| crystal | symmetry | system | theory | remark | result |
|---|---|---|---|---|---|
| clean (001)-oriented slab of monoclinic WO3 | - | etch step *OH + *OH → *O + H2O(g) (H2O forming from OH and a neighbouring OH; once the site has reacted with 2 HF), A = 1.08 nm² per surface cell | rev-vdW-DF2//r²SCAN+rVV10 | not checked against measurements; the initial surface may have a lower form | reaction energy including product desorption 1.74 eV; energy change of the surface reaction up to the adsorbed products, without desorption -0.31 eV |
| the reaction Al(C2H5)3* → Al(C2H5)2* + C2H5* on Al/Rh-terminated RhAl(110) precovered with 15.8 Rh per nm² | - | 1.01 nm² cell | rev-vdW-DF2 | this method missed its lab check on clean surfaces' barriers; an adsorbed state may be short-lived; it may split as it lands | forward activation barrier from the adsorbed reactant 0.09 eV |
| gas-phase abstraction reaction of MoCl4 with GeH3 to give MoCl3 and GeH3Cl | - | - | ωB97M-V//ωB97X-D3(BJ) | this method missed its lab check on transition metals' reaction enthalpies | heat of reaction ΔH at 298 K -87.3 kJ mol⁻¹; molar Gibbs energy change on reaction at 100 °C and a pressure of 1 bar -90.1 kJ mol⁻¹; molar Gibbs energy change on reaction at 200 °C and a pressure of 1 bar -90.9 kJ mol⁻¹; molar Gibbs energy change on reaction at 300 °C and a pressure of 1 bar -91.8 kJ mol⁻¹; molar Gibbs energy change on reaction at 400 °C and a pressure of 1 bar -92.6 kJ mol⁻¹ |
| thermal Ru ALD on the Ru(0001) surface with Ru(EtCp)(DMPD) precursor followed by H2O co-reactant | - | doses: 10 Pa for 2 s then 100 Pa for 10 s, with 5 s purges, dmpd: 2,4-dimethylpentadienyl | a mean-field microkinetic model on rev-vdW-DF2 (worse than guessing on published processes) | this model missed its lab check; the model has no sink for the precursor's carbon, so any that stays limits growth; self-limited growth, with solid C favoured; the cycles swing, perhaps falsely, and their mean is taken | net Ru deposition per ALD cycle at 300 °C 0.41 atoms/nm² |
| gas-phase reaction SiCl3(CH2CH2CH3) + Si(OH)(OSiH3)3 → SiCl2(OH)(CH2CH2CH3) + SiCl(OSiH3)3 | - | second reactant: a molecular model of a lone silanol; surface modeled: silica | ωB97X-D3(BJ) | - | ΔS_rxn at 298 K and 1 bar -5.4 J/(mol K) |
| SiC | #186 | O_i at the Si-terminated core of the 90° Shockley partial of a basal-plane dislocation, 4H polytype, Burgers vector 1/3⟨1-100⟩, line along ⟨11-20⟩, glide plane (0001), core structure: glide set, with the single-period reconstruction, one defect per 12.3 Å of line | dielectric-dependent r²SCAN hybrid on r²SCAN geometries | the same calculation in r2SCAN missed its lab check in Si; the clean core has a lower form, which was corrected for | segregation energy to the dislocation for charge state 0, sign chosen so that positive means attraction 3.80 eV |
| Sc migration along the Σ5 (310)[001] symmetric tilt grain boundary in fcc Rh | - | - | RPBE | the same calculation in r2SCAN missed its lab check | migration energy of the Sc–vacancy pair on Rh sites along [001] 1.41 eV; migration energy of the Sc–vacancy pair on Rh sites along [1-30] 1.47 eV |
| H adatom on CsCl-type RuSi(110) with a mixed Ru/Si termination and a preadsorbed N coverage of 6.2 nm⁻² | - | lateral cell area: 0.97 nm² | RPBE//rev-vdW-DF2 | the same calculation in rev-vdW-DF2 missed its lab check on clean surfaces; the surface itself rearranges | E_f [reference species: H2(g)] -0.01 eV; ΔE_ads relative to the clean surface (positive = weaker adsorption) 0.08 eV |
| TiN(111) with a full NH adlayer extending the nitrogen sublattice | - | Si atom (in C4H12NSi; bonded to 2 H and N, and to N of the surface) of the adsorbed product of the step N-H* + SiH2(NEt2)2 → N-SiH2(NEt2)* + HNEt2, areal coverage of 1.08 per square nanometer | r²SCAN on r²SCAN+rVV10 geometries | an idealized termination; the product may have lower forms; the hole is probably overscreened in this small cell | final-state Bader charge of Si, including the core-hole charge 2.39 e; ΔN_Bader of the adsorbate (core-hole state minus ground state, overestimates charge transfer) 0.59 |
| Si dangling bond (backed by two O and one Si) with B in place of the Si near the interface of SiO2 on Si(111) | - | 1.4 angstroms inside the SiO2 (amorphous) from interface 1 | r2SCAN meta-GGA | one site in one model; shallow levels aren't counted | most stable charge state over the full Si bandgap 0.00 e |
| 2×1-reconstructed Ge(100) slab with both atoms of every dimer singly H-terminated | - | Cl atom (in Cl2MoO2; bonded to Mo; one of 2 alike) of reacted MoO2Cl2 (inserted into a surface Ge-Ge bond), areal coverage of 0.78 per square nanometer | r²SCAN ΔSCF on r²SCAN+rVV10 geometries | not checked against measurements; other products may be lower | ΔBE_initial(Cl 2p3/2) vs. Cl bonded to Mo in MoO2Cl2(g) -1.64 eV |
| MgO | - | complex of a B-for-Mg substitution and a Na-for-Mg substitution, charge -1, spin 1/2, about Cs symmetry, nucleus: O with 1 B at 1.52 Å, 4 Mg at 2.08 to 2.44 Å and 1 Na at 2.19 Å, 1.52 Å from the atom with the most spin, mean of 2 alike | HSE06 hybrid DFT | - | p-projected spin magnetization within the atom's PAW sphere 0.019 electrons |
| amorphous In-Ga-Zn oxide (In:Ga:Zn = 2:3:1) | - | Ga atom (bonded to 4 O and 1 H; to 4 O without the defect; 1.97 Å from the defect) at interstitial H (charge -1; as H on metal; nearest metals Ga at 1.9 Å, Ga at 2.0 Å, In at 2.0 Å, Zn at 2.6 Å and In at 3.3 Å) | LAK on r²SCAN geometries | such values missed their lab check; a learned potential made the glass; usually not the lowest form at this charge | ⁷¹Ga quadrupolar coupling constant C_Q 24.6 MHz |
| TaBr* dissociation to Ta* + Br* on Si-precovered (15.7 nm⁻²) Si-terminated TaSi2(10-12) | - | lateral cell area: 1.53 nm² | RPBE//rev-vdW-DF2 | this method puts whole depositions too far uphill; the surface itself rearranges; the layer rearranges into a lower form than its reference; an adsorbed state may be short-lived; the layer has a lower arrangement that the search missed; the layer is metastable | reaction energy with each species adsorbed separately 0.79 eV |
| ScAl | #221 | vacancy-mediated migration of Li, substitutional on the Sc site, paired with V_Sc | r2SCAN meta-GGA | this method missed its lab check; the whole cell distorts, so it may depend on the cell's size; an upper bound | activation energy of diffusion at a fixed vacancy concentration 1.73 eV |
| H-Si(100) surface (2×1, 1 H on each dimer atom) | - | etch step (*Si)2(*SiH)Si(NH2) + HCl(g) → (*Si)2SiCl(NH2) + *SiH2 (HCl breaking the Si-Si dimer bond), 1.18 nm² slab model | rev-vdW-DF2//r²SCAN+rVV10 | not checked against measurements; a proton is already shared or passed in the adsorbed state | binding energy of the reactant to the surface (negative if bound) -0.66 eV |
| 1L AgLaP2S6 (CuInP2S6 prototype) | - | without the polar distortion, at its own equilibrium lattice | r2SCAN meta-GGA | not checked against measurements | energy relative to the polar phase 88.7 meV per 10-atom cell |
| outdiffusion of atomic oxygen at the silicon/titanium-terminated TiSi(210) surface | - | axes b < c < a, the most weakly bound atom of an adsorbed layer of 10.3 O atoms/nm² (10 per cell), with the others left on the surface, from its most stable site 2.15 to 4.3 Å deep to that up to 2.15 Å deep | BEEF-vdW + harmonic transition-state theory on rescaled rev-vdW-DF2 geometries and vibrations | not checked against measurements | common logarithm of the first-order rate constant (s⁻¹) at 200 °C 6.6; common logarithm of the first-order rate constant (s⁻¹) at 300 °C 7.7; common logarithm of the first-order rate constant (s⁻¹) at 400 °C 8.4 |
| Cu substituting for Co at the coincidence interface of Si-terminated CoSi2(111) with bcc Ta(110) | - | area per solute 1.22 nm², surface cell ratio 5:8, relative rotation 24.7°, residual Ta strain 0.5% / -1.5% | DFT (PBEsol) | the same calculation in r2SCAN missed its lab check; an idealized interface, with no sites tried inside the Ta; the conductor would break within itself first | solute-induced change in the work of separation per solute atom in the Rice-Wang model, solute on the Ta side after fracture (negative = embrittling) 0.64 eV |
| bare tetragonal SrTiO3(001), SrO-ended | - | ordered monolayer of the phosphonic acid C18H39O3P (R-PO(OH)2 → RPO3H* + H*, R = octadecyl, H* on a surface anion), coverage 3.3 molecules nm⁻², 1 per surface cell | optB88-vdW on rev-vdW-DF2 geometries | this kind of calculation missed its lab check; such changes were mostly too negative; protons moved, so the layer isn't quite the equation's product; includes a rearrangement of the surface | WF shift vs. uncoated substrate (flat-band vacuum-level step) 1.57 eV |
| Ge (Fd-3m) with Cd on 3.12% of the Ge sites (1.4×10²¹ cm⁻³) | - | periodic array of neutral dopants, at the undoped r2SCAN lattice, no spin-orbit coupling, conduction band edge taken at L | TASK on r²SCAN geometries | not checked against measurements | rigid-band EV − EF of the undoped host at the same hole density 0.796 eV; rigid-band density of states at the Fermi level of the undoped host at the same hole concentration 6.4e+21 per eV per cm³ |
| HfSiO4 | #141 | Fe-for-Hf substitution, charge -1, spin 5/2, about D2d symmetry, nucleus: O with 1 Si at 1.62 Å, 1 Fe at 2.07 Å and 1 Hf at 2.23 Å, 2.07 Å from the atom with the most spin, mean of 4 alike | PBEsol on HSE06 geometries | - | ¹⁷O A_iso -15.2 MHz; anisotropic ¹⁷O hyperfine coupling constant b (A∥ = a + 2b) -2.23 MHz; atomic spin population (Voronoi partitioning) 0.101 electrons |
| solid phase of OsF6 | - | molecular crystal, space group Pnma, Z = 4 | rev-vdW-DF2 | the crystal's electronic state is unsure | mean Os-F bond length 1.868 Å; intermolecular d_min(F···F) 2.88 Å; intermolecular d_min(Os···F) 3.61 Å |
| bare Ir(111) | - | surface Ir atom (bonded to 9 Ir, and to N of the adsorbate; 0.1 Å above the adsorbate-free surface's top heavy atom) beside intact adsorbed HNEtMe, coverage 0.98 per nm² | r²SCAN on r²SCAN+rVV10 geometries | - | ground-state Bader charge of Ir 0.11 e; final-state Bader charge of Ir, including the core-hole charge -0.05 e |